Simulation summary

ordered CaSn$_{0.5}$Ge$_{0.5}$(010) slab [Amm2], slab thickness = 4.6 Å / PBEsol (remark: doubtful: the gap is so narrow that the bands may be crossed or inverted) / computed band gap: 0.08 eV
HfGeO$_4$ [Cmmm], neutral V$_\text{Hf}$ defect, vs. pure elements, 24 atoms/cell / PBEsol / formation enthalpy: 15.53 eV
Heusler ScCu2In [Fm-3m] / PBEsol / electronic density of states near the Fermi level (within about 0.2 eV): 0.380 states/eV per atom / mean carrier speed at the Fermi energy: 6.050 10⁵ m/s
ZrCoH$_3$ [Cmcm] / MACE-MPA-0 (machine-learned potential) / atomic volume: 7.8 Å³/atom
SrHg [Pm$\bar{3}$m], Ag$_\text{Hg}$ defect, sublattice concentration 1/16 / r²SCAN / substitution energy E$_{sub}$: 0.72 eV
RbTl3Ga4Se4Te4 [C222] / LDA (remark: doubtful: it includes the strain energy of another functional's geometry) / heat of formation: -0.50 eV/atom
LiNiO6I [P312], (11-20) surface, 5.0 Å film / vdW-DF2 (remark: doubtful: it includes the strain energy of another functional's geometry) / specific surface energy: 1.16 J m-2
CuSnO$_2$ [P4mm] / PBE+D3(BJ) / atomic volume: 15.3 Å³/atom
C15 TaV$_2$ [Fd$\bar{3}$m], neutral N$_\text{i}$ defect, supercell of 24 atoms, under tantalum-rich conditions / PET-OMat-S (machine-learned potential) / formation enthalpy: -1.13 eV
La2Ti2O7 [Cmc21], As substituting for O (site 5 of 7), 7.14% As / r2SCAN+rVV10 (remark: doubtful: the moment doesn't fit the electron count, so bands are partly filled on this k-mesh) / net spin magnetization integrated over the cell: 0.500 μB / highest spin moment of any atom: 0.168 μB
ZrSnSe$_4$ [P2/m], In$_\text{Sn}$ defect, biaxially strained by -3% in (100) (hexagonal {0001}), doped at 1 in 4 / PBE+D3(BJ) / substitution energy E$_{sub}$: 0.24 eV
WSeTe [P6$_3$mc], sheet, 2-layer slab / HSE06@PBE (remark: doubtful) / ionization potential: 5.42 eV